| Formula | Symmetry | System | Functional | Remark | Relaxed ΔW_sep per Ge atom (bulk-to-surface E_seg, negative if embrittling) [eV] | Relative change in relaxed work of separation with respect to the pure crystal [%] |
|---|---|---|---|---|---|---|
| molybdenum | Im-3m | cleavage fracture on a (100) plane decorated with Ge_Mo substitutional defects, 2.52 Ge atoms/nm² (1 per 4 primitive surface cells), charge-neutral supercell, cleaved between atomic layers 1.58 Å apart | PBEsol on rescaled r2SCAN geometries | the same calculation in r2SCAN missed its lab check; may be of another magnetic state | -1.95 | -11.2 |